Calculated properties

At the HSE level, monoclinic SrLaF₅ (space group C2/c, no. 15) (remark: doubtful) shows an orientationally averaged effective hole mass (harmonic average) of 2.293 m_0.
At the MVS level, monoclinic In₂GaAlSb₄ (space group Cm, no. 8) shows an orientationally averaged effective hole mass (harmonic average) of 0.191 m_0.
According to PBEsol+D3, trigonal RbLiTeF₆ (space group P312, no. 149) (remark: doubtful) has an orientationally averaged effective hole mass (harmonic average) of 6.589 m_0.
According to WC, monoclinic Ba₂SrCdS₄ (space group P2/m, no. 10) has an orientationally averaged effective hole mass (harmonic average) of 0.556 m_0.